Simulation summary

Calculations on BaCu2Te2 (space group I4/mmm) with r2SCAN+rVV10 yield a field gradient Vzz (Ba) of -1.11 ×10²¹ V/m², a field gradient's asymmetry (Ba) of 0.00, a quadrupole coupling size (Ba) of 6.32 MHz, a highest NQR line (Ba) of 3.16 MHz, a field gradient Vzz (Cu) of -0.08 ×10²¹ V/m² and a field gradient's asymmetry (Cu) of 0.00.
Calculations on LaY2Pd (space group Cmcm) with DFT (r2SCAN) yield a field gradient Vzz (Pd) of 13.3 ×10²¹ V/m², a field gradient's asymmetry (Pd) of 0.15, a quadrupole coupling size (Pd) of 212 MHz and a highest NQR line (Pd) of 63.4 MHz.
Calculations on AuNbTa3 (space group P-1) with DFT (r2SCAN) yield a field gradient Vzz (Nb) of 6.17 ×10²¹ V/m², a field gradient's asymmetry (Nb) of 0.80, a quadrupole coupling size (Nb) of 47.7 MHz and a highest NQR line (Nb) of 7.52 MHz.
With r2SCAN+rVV10, we obtain for Bi2Br9Cs2Rb (space group P321) a field gradient Vzz (Cs) of 1.24 ×10²¹ V/m², a field gradient's asymmetry (Cs) of 0.00, a quadrupole coupling size (Cs) of 0.103 MHz, a highest NQR line (Cs) of 0.022 MHz, a field gradient Vzz (Rb) of 0.73 ×10²¹ V/m² and a field gradient's asymmetry (Rb) of 0.00.
Calculations on O24VZr11 (space group Pmm2) with r2SCAN+U yield a field gradient Vzz (V) of -3.16 ×10²¹ V/m², a field gradient's asymmetry (V) of 0.25, a quadrupole coupling size (V) of 3.97 MHz and a highest NQR line (V) of 0.846 MHz.
Calculations on Ca2GaInTe5 (space group Cmc2_1) with r2SCAN+rVV10 yield a field gradient Vzz (In) of 1.99 ×10²¹ V/m², a field gradient's asymmetry (In) of 0.29, a quadrupole coupling size (In) of 37.2 MHz, a highest NQR line (In) of 6.15 MHz, a field gradient Vzz (Ga) of -1.89 ×10²¹ V/m² and a field gradient's asymmetry (Ga) of 0.65.
With DFT (r2SCAN), we obtain for Ga2LaMgZn2 (space group P-3m1) a field gradient Vzz (La) of 1.21 ×10²¹ V/m², a field gradient's asymmetry (La) of 0.00, a quadrupole coupling size (La) of 6.04 MHz, a highest NQR line (La) of 1.29 MHz, a field gradient Vzz (Mg) of -0.35 ×10²¹ V/m² and a field gradient's asymmetry (Mg) of 0.00.
With DFT (r2SCAN), we obtain for La12Fe6Ge (space group Im-3) a field gradient Vzz (La) of -10.2 ×10²¹ V/m², a field gradient's asymmetry (La) of 0.74, a quadrupole coupling size (La) of 50.6 MHz, a highest NQR line (La) of 10.2 MHz, a field gradient Vzz (Fe) of 2.60 ×10²¹ V/m² and a field gradient's asymmetry (Fe) of 0.41.
With DFT (r2SCAN), we obtain for YbYS3 (space group Cmcm) a field gradient Vzz (Y) of -6.01 ×10²¹ V/m² and a field gradient's asymmetry (Y) of 0.95.
Calculations on SSnZr3 (space group Pnma) with DFT (r2SCAN) yield a field gradient Vzz (Sn) of -5.16 ×10²¹ V/m², a field gradient's asymmetry (Sn) of 0.01, a field gradient Vzz (S) of 1.58 ×10²¹ V/m², a field gradient's asymmetry (S) of 0.66, a quadrupole coupling size (S) of 2.66 MHz and a highest NQR line (S) of 1.42 MHz.
Calculations on O8P2PuSr (space group C2/m) with r2SCAN+U yield a field gradient Vzz (Sr) of -9.48 ×10²¹ V/m², a field gradient's asymmetry (Sr) of 0.27, a quadrupole coupling size (Sr) of 69.9 MHz, a highest NQR line (Sr) of 11.6 MHz, a field gradient Vzz (P) of -3.14 ×10²¹ V/m² and a field gradient's asymmetry (P) of 0.35.
With DFT (r2SCAN), we obtain for Sr2Pd6SnAs (space group R-3m) a field gradient Vzz (As) of 7.43 ×10²¹ V/m², a field gradient's asymmetry (As) of 0.00, a quadrupole coupling size (As) of 55.9 MHz and a highest NQR line (As) of 28.0 MHz.
With r2SCAN+rVV10, we obtain for AcKTe4 (space group P4/nbm) a field gradient Vzz (Te) of 75.5 ×10²¹ V/m² and a field gradient's asymmetry (Te) of 0.10.
Calculations on B2H4O6Sr (space group C2/c) with DFT (r2SCAN) yield a field gradient Vzz (Sr) of -4.86 ×10²¹ V/m², a field gradient's asymmetry (Sr) of 0.92, a quadrupole coupling size (Sr) of 35.8 MHz, a highest NQR line (Sr) of 5.54 MHz, a field gradient Vzz (B) of -0.38 ×10²¹ V/m² and a field gradient's asymmetry (B) of 0.90.
With r2SCAN+U, we obtain for Fe4LaO12Sr3 (space group Im-3m) a field gradient Vzz (Sr) of -1.22 ×10²¹ V/m², a field gradient's asymmetry (Sr) of 0.00, a quadrupole coupling size (Sr) of 9.00 MHz, a highest NQR line (Sr) of 1.50 MHz, a field gradient Vzz (La) of 0.00 ×10²¹ V/m² and a field gradient Vzz (Fe) of -0.57 ×10²¹ V/m².
With r2SCAN+U, we obtain for Mg6NiCoO8 (space group P4/mmm) a field gradient Vzz (Ni) of -1.15 ×10²¹ V/m², a field gradient's asymmetry (Ni) of 0.27, a quadrupole coupling size (Ni) of 4.52 MHz, a highest NQR line (Ni) of 2.29 MHz, a field gradient Vzz (Co) of 10.7 ×10²¹ V/m² and a field gradient's asymmetry (Co) of 0.40.
With DFT (r2SCAN), we obtain for Co7La3Ni2 (space group R-3m) a field gradient Vzz (Ni) of -2.32 ×10²¹ V/m², a field gradient's asymmetry (Ni) of 0.00, a quadrupole coupling size (Ni) of 9.09 MHz and a highest NQR line (Ni) of 4.55 MHz.
Calculations on MgPd6Rh (space group P4/mmm) with DFT (r2SCAN) yield a field gradient Vzz (Mg) of 0.05 ×10²¹ V/m², a field gradient's asymmetry (Mg) of 0.00, a quadrupole coupling size (Mg) of 0.242 MHz, a highest NQR line (Mg) of 0.073 MHz, a field gradient Vzz (Rh) of -0.40 ×10²¹ V/m² and a field gradient's asymmetry (Rh) of 0.00.
With DFT (r2SCAN), we obtain for GaN2Zr4 (space group Cmcm) a field gradient Vzz (Ga) of 3.16 ×10²¹ V/m², a field gradient's asymmetry (Ga) of 0.19, a quadrupole coupling size (Ga) of 13.1 MHz, a highest NQR line (Ga) of 6.56 MHz, a field gradient Vzz (N) of -1.07 ×10²¹ V/m² and a field gradient's asymmetry (N) of 0.80.
Calculations on Br6CsNp (space group R-3m) with r2SCAN+U yield a field gradient Vzz (Cs) of -1.34 ×10²¹ V/m², a field gradient's asymmetry (Cs) of 0.44, a quadrupole coupling size (Cs) of 0.111 MHz, a highest NQR line (Cs) of 0.023 MHz, a field gradient Vzz (Br) of 16.3 ×10²¹ V/m² and a field gradient's asymmetry (Br) of 0.28.
With DFT (r2SCAN), we obtain for C3Co3Nb2V4 (space group C2/c) a field gradient Vzz (Nb) of 3.49 ×10²¹ V/m², a field gradient's asymmetry (Nb) of 0.43, a quadrupole coupling size (Nb) of 27.0 MHz and a highest NQR line (Nb) of 4.43 MHz.
Calculations on Sr2MgAu2 (space group Immm) with DFT (r2SCAN) yield a field gradient Vzz (Sr) of -1.32 ×10²¹ V/m², a field gradient's asymmetry (Sr) of 0.35, a quadrupole coupling size (Sr) of 9.72 MHz, a highest NQR line (Sr) of 1.60 MHz, a field gradient Vzz (Mg) of 1.87 ×10²¹ V/m² and a field gradient's asymmetry (Mg) of 0.21.
With r2SCAN+rVV10, we obtain for AcAgCaTe3 (space group P2_1/m) a field gradient Vzz (Ag) of 1.51 ×10²¹ V/m², a field gradient's asymmetry (Ag) of 0.31, a field gradient Vzz (Ca) of -0.59 ×10²¹ V/m², a field gradient's asymmetry (Ca) of 0.09, a quadrupole coupling size (Ca) of 0.586 MHz and a highest NQR line (Ca) of 0.126 MHz.
Calculations on InTi5 (space group P-62m) with DFT (r2SCAN) yield a field gradient Vzz (In) of 0.87 ×10²¹ V/m², a field gradient's asymmetry (In) of 0.06, a quadrupole coupling size (In) of 16.3 MHz and a highest NQR line (In) of 2.71 MHz.